Computed values

Al(CH2CHCH2)Cl* dissociation to Al(CH2CHCH2)* + Cl* on the NiAl(110) surface exposing both Al and Ni by rev-vdW-DF2 (remark: this method missed its lab check) → activation energy from the adsorbed reactant 0.67 eV
dissociation of SiCl3CH3* into SiCl2CH3* and Cl* on Si-terminated hexagonal MoSi2(10-11) by rev-vdW-DF2 (remark: this method missed its lab check) → activation energy from the adsorbed reactant 0.88 eV, transition-state energy relative to the gas-phase reactant 0.41 eV
surface reaction CN(ad) → C(ad) + N(ad) on Ir(111) with coadsorbed carbon at 3.9 atoms/nm², supercell area of 1.03 nm² by RPBE//rev-vdW-DF2 (remark: the barrier may be too high, as the path starts above the reactants' lowest state; the layer rearranges into a higher form than its reference, and a lower one may exist; the search may have missed a lower arrangement of the layer) → activation energy from the adsorbed reactant 2.50 eV, ETS − E(separately adsorbed products) 1.68 eV, ΔΔE_TS (covered − clean, each vs. gas phase) 1.00 eV
elementary step SiClCH3* + * → CH3* + SiCl* on Ru(0001) by RPBE//rev-vdW-DF2 → activation energy from the adsorbed reactant 0.72 eV